Q: What does r²SCAN ΔSCF give for an O atom (neighbours Zn at 1.93 Å (which has 4 O), Zn at 1.95 Å (4 O), Zn at 1.99 Å (4 O), Zn at 2.04 Å (3 O); 2.34 Å from the defect) at an O vacancy holding one H (charge -1; as H on metal; the missing O was bonded to 1 In and 3 Zn; nearest metals Zn at 1.6 Å, Zn at 1.9 Å, In at 2.1 Å, Zn at 2.5 Å and Zn at 3.1 Å) in amorphous In-Zn oxide (In:Zn = 1:5) (remark: not checked against measurements; a learned potential made the glass; it may ionize in a larger cell; metals trap two of the electrons, and in HSE06 such forms are almost never as stable as charge +1; without the cell's charged background, about 0.2 eV higher per unit of positive charge)?
A: The O 1s core-level binding energy shift relative to the O average in the defect-free film is -0.03 eV.

Task: estimate the LAK + Landauer transport result for the tin-containing Σ = 3 (112)[1-10] symmetrical tilt boundary in face-centred cubic Rh (dopant on Rh site, 2.83 dopant atoms/nm²) (remark: the same calculation in r2SCAN missed its lab check on pure metals' clean boundaries; may not be converged).
Answer: increase in resistance-area product over the clean boundary 0.135 fΩ m², specific resistance 0.482 fΩ m², 1 − T̄ (T̄ = mean electron transmission probability) 52.9 % and conductance per area from the Landauer formula 1.098 ×10¹⁵ S/m²

Task: estimate the RPBE//r²SCAN+rVV10 result for the etch step (*Si)3SiBr + Cl(g) → Si-Cl-Si, with the radical bridging the two atoms whose bond has parted (Cl• breaking the Si-Si back bond) on Br-terminated Si(111) with one Br per top-layer Si atom (lateral cell area of 1.15 nm²) (remark: r2SCAN+rVV10 missed its lab check on barriers; a higher saddle may lie on the way; a lower path may exist; any barrier to the etchant's arrival is left out; semilocal DFT tends to lower or remove radicals' barriers; the gas has taken charge in one state, which semilocal DFT tends to put too low; the saddle covers only a later part of the step).
Answer: Ea from the adsorbed state 1.63 eV

Task: estimate the r2SCAN result for zinc diffusion by exchange with a vacancy in TiB2 (titanium diboride) [P6/mmm, hexagonal] (substituting for Ti, as a complex with a vacant Ti site) (remark: not checked against measurements; may not be converged with the cell's size).
Answer: Eb(solute–vacancy), with Eb > 0 for attraction -0.09 eV